{"compound": "first transition state of Ge-O bond breaking in the wet etching of GeO by aqueous OH⁻ (cluster model Ge(OH)-OGeOH)", "system": "3 further explicit waters, etchant at 1 mol/L, associative path; at this point: Ge-O forms and H transfer", "method": "B3LYP-D4/C-PCM", "Ge-O distance (bond to the leaving group) [Å]": 1.806, "magnitude of the imaginary frequency [cm-1]": 56, "Ge-O distance (forming bond) [Å]": 3.314, "angle between the forming bond and the bond to the leaving group [degrees]": 84}
{"compound": "intermediate formed during Ge–O scission of the SiGe model cluster GeH(SiH3)2-OH by aqueous HF", "system": "3 further explicit waters, etchant at 1 mol/L, associative path; at this point: adduct", "method": "B3LYP-D4/C-PCM", "Ge-O distance (bond to the leaving group) [Å]": 2.507, "Ge-F distance (new bond) [Å]": 1.899, "angle between the new bond and the bond to the leaving group [degrees]": 173}
{"compound": "the second transition state in the aqueous cleavage of the Ge-O bond of GeH(GeH3)2-OH (a cluster model of germanium) by water", "system": "3 further explicit waters, in pure water, associative path; at this point: Ge-O breaks and 2 H transfers", "method": "B3LYP-D4/C-PCM", "Ge-O distance (bond to the leaving group) [Å]": 2.281, "magnitude of the imaginary frequency [cm-1]": 391}
{"compound": "transition state in the aqueous cleavage of the Ge-O bond of Ge(SiH3)3-OH (a cluster model of SiGe) by HF", "system": "3 further explicit waters, etchant at 1 mol/L, direct path with no adduct; at this point: Ge-F forms, Ge-O breaks and 4 H transfers", "method": "B3LYP-D4/C-PCM", "Ge-O distance (bond to the leaving group) [Å]": 1.896, "magnitude of the imaginary frequency [cm-1]": 557, "Ge-F distance (forming bond) [Å]": 2.884, "angle between the forming bond and the bond to the leaving group [degrees]": 144}
{"compound": "the intermediate in the aqueous cleavage of the Ge-O bond of Ge(GeH3)3-OH (a cluster model of germanium) by water", "system": "3 further explicit waters, in pure water, associative path; at this point: adduct", "method": "B3LYP-D4/C-PCM", "Ge-O distance (bond to the leaving group) [Å]": 2.240}
{"compound": "the fourth transition state in the aqueous cleavage of the Ge-O bond of GeF3-OSi(OH)3 (a cluster model of a silicate of Ge) by water", "system": "3 further explicit waters, in pure water, associative path; at this point: H transfer", "method": "B3LYP-D4/C-PCM", "Ge-O distance (bond to the leaving group) [Å]": 2.192, "magnitude of the imaginary frequency [cm-1]": 376}
{"compound": "the second intermediate in the aqueous cleavage of the Ge-O bond of GeF3-OSi(OH)3 (a cluster model of a silicate of Ge) by acid hydrolysis with H3O⁺", "system": "3 further explicit waters, etchant at 1 mol/L, associative path; at this point: adduct", "method": "B3LYP-D4/C-PCM", "Ge-O distance (bond to the leaving group) [Å]": 1.808}
{"compound": "third intermediate in the aqueous cleavage of the Ge-O bond of Ge(OH)F2-OSiH3 (a cluster model of SiGe's oxide) by H3PO4", "system": "3 further explicit waters, etchant at 1 mol/L, associative path; at this point: adduct", "method": "B3LYP-D4/C-PCM", "Ge-O distance (bond to the leaving group) [Å]": 1.973}